compound, symmetry, system, method, remark, result
beta-trisilicon tetranitride, "P6₃/m, no. 176", "carbon-titanium pair (C_Si–Ti_Si), charge -1, spin 1/2, about Cs symmetry, nucleus: N with 1 C at 1.34 Å, 1 Si at 1.71 Å and 1 Ti at 1.99 Å, 1.99 Å from the atom with the most spin", PBEsol on HSE06 geometries, -, ¹⁴N Fermi contact hyperfine constant -5.17 MHz; ¹⁴N anisotropic hyperfine constant b (A∥ = a + 2b) -0.59 MHz; net spin within the atom's Voronoi cell 0.019 electrons
gallium mononitride (GaN), -, "boron-lithium pair (B_Ga–Li_Ga), charge -1, spin 1/2, about C1 symmetry, nucleus: N with 1 B at 1.61 Å and 2 Ga at 2.01 to 2.02 Å, with the most spin", r2SCAN on HSE06 geometries, in a test radical the isotropic part was over 25% off the all-electron value, ¹⁴N Fermi contact hyperfine constant 56.1 MHz; ¹⁴N anisotropic hyperfine constant b (A∥ = a + 2b) 36.4 MHz
aluminium nitride (AlN), -, "tantalum-for-aluminum substitution, charge 0, spin 1, about C3v symmetry, nucleus: N with 4 Al at 1.92 to 1.97 Å and 1 Ta at 2.65 Å, 2.65 Å from the atom with the most spin", DD-PBE0 on HSE06 geometries, -, ¹⁴N Fermi contact hyperfine constant -0.72 MHz; ¹⁴N anisotropic hyperfine constant b (A∥ = a + 2b) -0.44 MHz; ¹⁴N nuclear quadrupole coupling constant 1.00 MHz; net spin within the atom's Voronoi cell 0.039 electrons
c-indium sesquioxide, -, "nitrogen-zinc pair (N_O–Zn_In), charge +3, spin 1/2, on the In site with 6 O at a mean 2.19 Å, about C1 symmetry, nucleus: N with 2 O at 1.33 Å and 1 Zn at 1.93 Å, part of the defect and with the most spin", r2SCAN on HSE06 geometries, in a test radical the isotropic part was over 25% off the all-electron value, ¹⁴N Fermi contact hyperfine constant 56.4 MHz; ¹⁴N anisotropic hyperfine constant b (A∥ = a + 2b) 36.3 MHz
c-boron nitride, -, "carbon-carbon pair (C_B–C_N), charge +1, spin 1/2, about Cs symmetry, nucleus: N with 4 B at 1.54 to 1.59 Å, 2.59 Å from the atom with the most spin, mean of 2 alike", PBEsol on HSE06 geometries, -, ¹⁴N Fermi contact hyperfine constant 1.98 MHz; ¹⁴N anisotropic hyperfine constant b (A∥ = a + 2b) 2.50 MHz; ¹⁴N nuclear quadrupole coupling constant 0.37 MHz; net spin within the atom's Voronoi cell 0.039 electrons
sinoite (disilicon dinitride oxide), -, "boron-nitrogen pair (B_Si–N_O), charge 0, spin 1, about C1 symmetry, nucleus: N with 1 B at 1.56 Å and 2 Si at 1.73 Å, 2.45 Å from the atom with the most spin", HSE06, -, ¹⁴N Fermi contact hyperfine constant 8.47 MHz; ¹⁴N anisotropic hyperfine constant b (A∥ = a + 2b) 3.28 MHz; ¹⁴N nuclear quadrupole coupling constant -2.01 MHz; ηQ 0.46; net spin within the atom's Voronoi cell 0.117 electrons; s-orbital spin population in the atom's PAW sphere 0.007 electrons
cubic diamond (carbon), -, "beryllium-nitrogen pair (Be_C–N_C), charge +1, spin 1, about C3v symmetry, nucleus: N with 3 C at 1.51 Å and 1 Be at 1.59 Å, part of the defect, 2.75 Å from the atom with the most spin", HSE06, -, ¹⁴N Fermi contact hyperfine constant -1.41 MHz; ¹⁴N anisotropic hyperfine constant b (A∥ = a + 2b) -0.10 MHz; ¹⁴N nuclear quadrupole coupling constant -4.91 MHz; ηQ 0.00; net spin within the atom's Voronoi cell 0.007 electrons; s-orbital spin population in the atom's PAW sphere -0.001 electrons
4H-SiC, P63mc, "Be on Si's site next to N on C's site, 4H polytype, charge 0, spin 1/2, on the hexagonal site of C and the hexagonal site of Si, about Cs symmetry, nucleus: N with 3 Si at 1.85 Å and 1 Be at 1.89 Å, part of the defect, 3.25 Å from the atom with the most spin", DD-PBE0 on HSE06 geometries, -, ¹⁴N Fermi contact hyperfine constant 0.10 MHz; ¹⁴N anisotropic hyperfine constant b (A∥ = a + 2b) 0.58 MHz; ¹⁴N nuclear quadrupole coupling constant -1.16 MHz; net spin within the atom's Voronoi cell 0.009 electrons
cubic Y2O3, Ia-3, "N on O's site next to Si on Y's site, charge +3, spin 1/2, on the Y site with 6 O at a mean 2.28 Å, about C1 symmetry, nucleus: N with 1 O at 1.38 Å, 1 Si at 1.81 Å and 1 Y at 2.48 Å, part of the defect and with the most spin", HSE06, -, ¹⁴N Fermi contact hyperfine constant 32.8 MHz; ¹⁴N anisotropic hyperfine constant b (A∥ = a + 2b) 38.7 MHz; ¹⁴N nuclear quadrupole coupling constant -5.47 MHz; ηQ 0.75; net spin within the atom's Voronoi cell 0.739 electrons; s-orbital spin population in the atom's PAW sphere 0.021 electrons
monoclinic ZrO2, P21/c, "Al on Zr's site next to N on O's site, charge +3, spin 1/2, on the O site with 3 Zr at a mean 2.09 Å, about C1 symmetry, nucleus: N with 2 O at 1.30 to 1.35 Å, 1 Al at 1.92 Å and 1 Zr at 2.86 Å, part of the defect and with the most spin", PBEsol on HSE06 geometries, -, ¹⁴N Fermi contact hyperfine constant 23.1 MHz; ¹⁴N anisotropic hyperfine constant b (A∥ = a + 2b) 29.2 MHz; ¹⁴N nuclear quadrupole coupling constant 4.63 MHz; net spin within the atom's Voronoi cell 0.497 electrons
hafnium zirconate (HfZrO₄), "Pc, no. 7", "aluminum-nitrogen pair (Al_Hf–N_O), polar orthorhombic phase, Hf and Zr in alternate (001) planes, charge +1, spin 1/2, on the O site with 2 Hf and 1 Zr at a mean 2.11 Å, about C1 symmetry, nucleus: N with 1 O at 1.40 Å, 1 Al at 1.93 Å and 1 Zr at 2.36 Å, part of the defect and with the most spin", HSE06, -, ¹⁴N Fermi contact hyperfine constant 33.0 MHz; ¹⁴N anisotropic hyperfine constant b (A∥ = a + 2b) 42.0 MHz; ¹⁴N nuclear quadrupole coupling constant -6.70 MHz; ηQ 0.61; net spin within the atom's Voronoi cell 0.813 electrons; s-orbital spin population in the atom's PAW sphere 0.022 electrons
α-quartz germanium oxide, "P3₁21, no. 152", "aluminum-nitrogen pair (Al_Ge–N_O), charge +1, spin 1/2, about C1 symmetry, nucleus: N with 1 O at 1.33 Å, 1 Ge at 1.92 Å and 1 Al at 1.94 Å, part of the defect and with the most spin", DD-PBE0 on HSE06 geometries, -, ¹⁴N Fermi contact hyperfine constant 44.1 MHz; ¹⁴N anisotropic hyperfine constant b (A∥ = a + 2b) 35.9 MHz; ¹⁴N nuclear quadrupole coupling constant 4.64 MHz; net spin within the atom's Voronoi cell 0.682 electrons